4H-SiC, In_Si, 4H polytype, charge 0, spin 1/2, on the hexagonal site of Si, about C1 symmetry, nucleus: C with 4 Si at 1.88 to 1.89 Å, 5.93 Å from the atom with the most spin by HSE06 => ¹³C isotropic hyperfine parameter a_iso 7.97 MHz, dipolar ¹³C hyperfine coupling constant T (A∥ = a_iso + 2T) 8.99 MHz, spin-up minus spin-down electron count in the atom's Voronoi cell 0.078 electrons, s-projected spin magnetization within the atom's PAW sphere 0.003 electrons, p contribution to the site's PAW-sphere spin magnetisation 0.049 electrons